Computed values

Crystal; Symmetry; Method; Result
Sr2PdPt4Si3 (strontium palladium platinum silicide); P-4m2, #115; DFT (r2SCAN); ρλ product along the least favorable axis 26.2 ×10⁻¹⁶ Ω m²
PrOs2B2; Fddd; DFT (r2SCAN); ρλ product along the least favorable axis 39.7 ×10⁻¹⁶ Ω m²
AgKSbSe3; P21/m, #11; r²SCAN+rVV10; ρλ product along the least favorable axis 133 ×10⁻¹⁶ Ω m²
V-Co-Ni compound V12Co3Ni; Pmmm, #47; DFT (r2SCAN); ρλ product along the least favorable axis 17.6 ×10⁻¹⁶ Ω m²
In3Sb2; P-3m1; r²SCAN+rVV10; ρλ product along the least favorable axis 31.5 ×10⁻¹⁶ Ω m²
Fe-Ni-Zn compound FeNi2Zn; Pmmm, #47; DFT (r2SCAN); "ρλ product along the least favorable axis 12.0 ×10⁻¹⁶ Ω m²; spin polarisation of the current 49 %"
Mg2Pd4Cu2B (magnesium palladium copper boride); I4/mmm, #139; DFT (r2SCAN); ρλ product along the least favorable axis 17.0 ×10⁻¹⁶ Ω m²
Hf4CoGe (hafnium cobalt germanide); P4/mcc, #124; DFT (r2SCAN); "ρλ product along the least favorable axis 20.7 ×10⁻¹⁶ Ω m²; spin polarisation of the current 3 %"
Ni-Cu compound Ni5Cu; P4/mmm, #123; DFT (r2SCAN); "ρλ product along the least favorable axis 7.25 ×10⁻¹⁶ Ω m²; spin polarisation of the current 44 %"
Sr-La-Ir compound SrLa2Ir; R-3m, #166; DFT (r2SCAN); "ρλ product along the least favorable axis 28.5 ×10⁻¹⁶ Ω m²; spin polarisation of the current 17 %"
Pt2AgB (platinum silver boride); R-3m, #166; DFT (r2SCAN); ρλ product along the least favorable axis 19.4 ×10⁻¹⁶ Ω m²
Y2Rh2Cu; Immm; DFT (r2SCAN); ρλ product along the least favorable axis 20.1 ×10⁻¹⁶ Ω m²
Ca-Au-Ga compound Ca3Au3Ga; C2/m, #12; DFT (r2SCAN); ρλ product along the least favorable axis 38.9 ×10⁻¹⁶ Ω m²
La-Mg-Zn compound La6MgZn2; Immm, #71; DFT (r2SCAN); ρλ product along the least favorable axis 29.0 ×10⁻¹⁶ Ω m²
LaAgPb; P63mc; DFT (r2SCAN); ρλ product along the least favorable axis 393 ×10⁻¹⁶ Ω m²
LiDyGe (lithium dysprosium germanide); P-62m, #189; DFT (r2SCAN); ρλ product along the least favorable axis 523 ×10⁻¹⁶ Ω m²
Bi2SbSc4Se; P2/m, #10; r²SCAN+rVV10; ρλ product along the least favorable axis 26.6 ×10⁻¹⁶ Ω m²
Ni-Ag-Bi compound NiAgBi2; P-3m1, #164; DFT (r2SCAN); ρλ product along the least favorable axis 25.6 ×10⁻¹⁶ Ω m²
Hf3NiCu2Zn3; P-62m; DFT (r2SCAN); ρλ product along the least favorable axis 35.2 ×10⁻¹⁶ Ω m²
Ti3Cu; P4/mmm; DFT (r2SCAN); ρλ product along the least favorable axis 23.0 ×10⁻¹⁶ Ω m²
Cu2MnTi3S8; R-3m; DFT (r2SCAN); "ρλ product along the least favorable axis 47.4 ×10⁻¹⁶ Ω m²; spin polarisation of the current 71 %"
SrRhAs2 (strontium rhodium arsenide); Imm2, #44; DFT (r2SCAN); ρλ product along the least favorable axis 114 ×10⁻¹⁶ Ω m²
Sc-Rh-Zn compound Sc6Rh5Zn; Immm, #71; DFT (r2SCAN); ρλ product along the least favorable axis 18.3 ×10⁻¹⁶ Ω m²
Y-Cu-Al compound Y3CuAl2; P4/mmm, #123; DFT (r2SCAN); ρλ product along the least favorable axis 20.6 ×10⁻¹⁶ Ω m²